We ran PBEsol ΔSCF on r2SCAN+rVV10 geometries on a surface Si atom (bonded to F and 3 Si, and to N of the adsorbate; 1.2 Å below the adsorbate-free surface's top heavy atom) beside intact adsorbed Zr(NMe2)4 on Si(100)-(2×1), with one F on each dimer atom (coverage 0.85 per nm²) (remark: its lab check passed, but had no case like this; at best metastable, as a reacted form is lower) and found that its E_B(Si 2p3/2) (adsorbate-free surface E_vac = 0, calibrated to one experimental line) is 106.65 eV and its Si 2p3/2 core-level shift with respect to the substrate line is 1.02 eV. When a surface Si atom (bonded to 3 N, and to N of the adsorbate; 0.4 Å above the adsorbate-free surface's top heavy atom) beside intact adsorbed SiMe3(NMe2) on bare β-Si3N4(10-10) (coverage 0.76 per nm²) is calculated with PBEsol ΔSCF on r2SCAN+rVV10 geometries (remark: its lab check passed, but had no case like this; a bond of the surface opens), the E_B(Si 2p3/2) (adsorbate-free surface E_vac = 0, calibrated to one experimental line) is 107.75 eV and the Si 2p3/2 core-level shift with respect to the substrate line is 0.48 eV.